DFT results

LAK on r²SCAN geometries gives a Ga atom (neighbours O at 1.82, 1.83 and 1.85 Å; H at 1.62 Å; nearest metal Zn at 3.16 Å; 1.62 Å from the defect) at an O vacancy holding one H (charge -1; as H on metal; the missing O was bonded to 2 In and 1 Ga; nearest metals Ga at 1.7 Å, In at 1.9 Å, Ga at 3.3 Å, Zn at 3.6 Å and In at 3.7 Å) in low-density amorphous InGaZnO4 (4.75 g/cm³) (remark: such values missed their lab check; a learned potential made the glass; it may ionize in a larger cell; metals trap two of the electrons, and in HSE06 such forms are almost never as stable as charge +1) a C_Q(⁷¹Ga) of 7.8 MHz and a quadrupolar asymmetry of 0.16.